formula & space group & system & theory & remark & result \\
\hline
B2 PdCu & Pm-3m & Ti substituting for Pd, 1 in 16 & r²SCAN & - & density of states within about 0.4 eV of the Fermi level 0.471 states/eV per atom \\
L1₂-ordered Pt$_3$Ag & - & titanium on the silver site, 1 out of 8 & AM05 & - & density of states within about 0.4 eV of the Fermi level 0.880 states/eV per atom \\
TiNbCo$_8$Al$_2$ & P3m1 & neutral aluminum-on-cobalt antisite (site 4 of 4), 36-site supercell & BEEF-vdW & - & density of states within about 0.4 eV of the Fermi level 1.200 states/eV per atom; spin polarisation near the Fermi level -28.97 %; net spin moment of the cell 19.47 μB; largest spin moment on one atom 1.316 μB \\
Hf$_2$Zr$_2$WC$_5$ & R3m & titanium on the hafnium site (site 2 of 2), x_Ti = 16.7% & LDA & doubtful: the cells may differ in a second way, such as a distortion that only some of them made, so their differences needn't come from the stated change & density of states within about 0.4 eV of the Fermi level 0.229 states/eV per atom \\
MoVSe$_2$Te$_2$ & P3m1 & scandium on the vanadium site, 1 out of 4 & HSE & - & density of states within about 0.4 eV of the Fermi level 0.261 states/eV per atom; spin polarisation near the Fermi level 15.97 %; net spin moment of the cell 5.186 μB; largest spin moment on one atom 1.707 μB \\
Ti2TaNbC2 & P3m1 & Hf substituting for Ta (site 1 of 2), 12.5% Hf & r²SCAN & - & density of states within about 0.4 eV of the Fermi level 0.690 states/eV per atom \\
TiNiCuZn & F$\bar{4}$3m & - & rev-vdW-DF2 & - & density of states within about 0.4 eV of the Fermi level 0.719 states/eV per atom \\
Pt$_6$Cu$_5$Al & C2/m & manganese on the copper site (site 3 of 3), 1 out of 15 & r2SCAN+rVV10 & - & density of states within about 0.4 eV of the Fermi level 0.515 states/eV per atom; spin polarisation near the Fermi level 2.89 %; net spin moment of the cell 4.479 μB; largest spin moment on one atom 3.943 μB \\
Zr$_3$CN$_2$ & P$\bar{6}$m2 & neutral missing zirconium atom (site 3 of 4), 36-site supercell & r²SCAN & - & density of states within about 0.4 eV of the Fermi level 0.295 states/eV per atom \\
Pd$_5$AuCu$_8$ & Amm2 & - & GGA-PBEsol & doubtful: it relaxed to a cell whose proportions differ from the given one's by over 8% & density of states within about 0.4 eV of the Fermi level 0.443 states/eV per atom; energy of mixing from Au3Cu4 and Pd3Cu4 in the I4/mmm structure -15.88 meV/atom \\
HfTe$_2$Se & Pm & - & optB86b-vdW & - & density of states within about 0.4 eV of the Fermi level 0.284 states/eV per atom \\
Fe$_7$Co & Fm$\bar{3}$m & - & HSE & - & density of states within about 0.4 eV of the Fermi level 0.533 states/eV per atom; spin polarisation near the Fermi level -62.85 %; largest spin moment on one atom 2.910 μB \\
Ge$_3$C$_2$ & I$\bar{4}$m2 & neutral missing germanium atom (site 1 of 4), 50-site supercell & GGA-PBEsol & - & density of states within about 0.4 eV of the Fermi level 0.174 states/eV per atom \\
WPt$_2$Ge$_3$ & Pmc2$_1$ & - & r2SCAN+SOC & - & density of states within about 0.4 eV of the Fermi level 0.227 states/eV per atom \\
Hf$_4$GeSi & P4/mcc & - & GGA-PBEsol & doubtful & density of states within about 0.4 eV of the Fermi level 0.437 states/eV per atom \\
SnPt3Se8 & P-3m1 & P substituting for Se (site 1 of 4), 1 in 32 & r2SCAN+SOC & - & density of states within about 0.4 eV of the Fermi level 0.142 states/eV per atom \\